At the HISS level, a (001)-oriented film of AsMnSe (roughly 8 angstroms thick, using the ordered phase's crystallographic axes, outermost arsenic atoms replaced by phosphorus) shows a largest spin moment on one atom of 3.960 μB. According to r2SCAN, hexagonal CFKMnO3 [P-6c2, no. 188] (remark: not the ground state) has a largest spin moment on one atom of 4.369 μB. At the PBEsol level, the (010) face of orthorhombic thallium manganese chloride [Pnma, no. 62] (film thickness 5.6 Å) shows a largest spin moment on one atom of 4.214 μB. According to r2SCAN, the (11-20) face of rhombohedral PrTe2Tl [R-3m, no. 166] (film thickness 4.5 Å) has a largest spin moment on one atom of 1.950 μB. At the PBEsol level, orthorhombic Cu2MnS4Zr [Fmm2, no. 42] shows a largest spin moment on one atom of 3.900 μB. At the PBEsol level, the (001) surface of GdRuO4 [P21/c] (7.2 Å film) (remark: not the ground state; doubtful) shows a largest spin moment on one atom of 6.822 μB. At the HISS level, the (100) face of tetragonal Ca2CuFeO3S [P4/nmm, no. 129] (film thickness 5.6 Å) shows a largest spin moment on one atom of 3.987 μB. According to PBEsol+SOC, monoclinic CaCl4Mn [P2/m, no. 10] has a largest spin moment on one atom of 4.442 μB and a largest orbital moment on one atom, in size of 0.002 μB. According to PBEsol+SOC, tetragonal Cl6Cs2CuMn [I4/mmm, no. 139] has a largest spin moment on one atom of 3.990 μB and a largest orbital moment on one atom, in size of 0.017 μB. At the AM05 level, the (110) face of tetragonal Hf3Mn2Pd [P4/mmm, no. 123] (film thickness 9.0 Å) (remark: doubtful: the result may owe much to the strain of another method's geometry) shows a largest spin moment on one atom of 2.507 μB. At the WC level, Li6CoO4 [P42/nmc] shows a largest spin moment on one atom of 2.405 μB. According to r2SCAN, RhFeNi2O6 [R3] has a largest spin moment on one atom of 3.871 μB. At the r2SCAN level, triclinic CoLa4Ni3O10 [P-1, no. 2] shows a largest spin moment on one atom of 1.598 μB. According to PBEsol, the (100) face of orthorhombic CrF8Mn2Sr [Cmmm, no. 65] (film thickness 7.0 Å) (remark: not the ground state) has a largest spin moment on one atom of 4.278 μB. According to MS-B86bl, a (001)-oriented film of AgMnSnTe3 (roughly 9 angstroms thick, using the ordered phase's crystallographic axes, outermost tellurium atoms replaced by selenium) has a largest spin moment on one atom of 4.020 μB. According to PBEsol, the (11-20) face of rhombohedral La2MgO6V [R-3, no. 148] (film thickness 5.5 Å) (remark: doubtful: the result may have an error that comes from the set-up or the analysis) has a largest spin moment on one atom of 0.707 μB. According to HSE06, the (001) surface of CaRuO3 [Pnma] (5.3 Å film) (remark: doubtful: the result may have an error that comes from the set-up or the analysis) has a largest spin moment on one atom of 1.171 μB. At the PBEsol level, neutral H at an interstitial site in cubic AgCu4Gd [F-43m, no. 216] (supercell of 24 atoms) (remark: doubtful: the result may have an error that comes from the set-up or the analysis) shows a largest spin moment on one atom of 6.994 μB. According to r2SCAN, a substitutional P impurity at the O site in melilite-type Ge2MnOS6Sr2 (1/4 substitution) (remark: not the ground state) has a largest spin moment on one atom of 4.301 μB. According to PBEsol, the (110) face of orthorhombic Co2Rb2RhS4 [Fmmm, no. 69] (film thickness 9.8 Å) has a largest spin moment on one atom of 1.557 μB. According to HSE06, the (100) face of tetragonal AgAu2Mn [I-4m2, no. 119] (film thickness 4.0 Å) has a largest spin moment on one atom of 4.648 μB. At the PBEsol level, orthorhombic AlGd3O6 [Cmc21, no. 36] shows a largest spin moment on one atom of 6.858 μB. According to HISS, a neutral I-on-Mg antisite in Mg2VI6 [P-31m] (27-atom cell) has a largest spin moment on one atom of 2.825 μB. At the AM05 level, a neutral Mg interstitial in Mg2SeTe [R-3m] (52-atom cell) shows a largest spin moment on one atom of 0.000 μB.